HoNdCs2O4 in P-3m1 by r2SCAN shifted to the HSE06 gap (remark: 4f levels left out) -> onset of direct absorption at 1 per μm 4.38 eV, computed onset above band gap 0.19 eV, onset of direct absorption at 10 per μm 5.43 eV, direct absorption at 589 nm 0.00 per μm, efficiency of an ideal solar cell 0.5 μm thick by direct absorption 0.0 %
GaAgFr2Cl6 in Fm-3m by r2SCAN+rVV10 -> formation energy -1.7 eV per atom
InZn2PdSr in Imm2 by r²SCAN -> elastic constant (C11) 73.4 GPa, elastic constant (C12) 43.8 GPa, elastic constant (C13) 58.2 GPa, elastic constant (C22) 80.6 GPa, elastic constant (C23) 54.6 GPa, elastic constant (C33) 87.4 GPa
ordered Cs0.5Na0.5InI2 in P2/m by r2SCAN+rVV10 shifted to the HSE06 gap -> refractive index at 589 nm (along a) 2.23, refractive index at 589 nm (along b) 2.23, refractive index at 589 nm (perpendicular to the ab plane) 2.25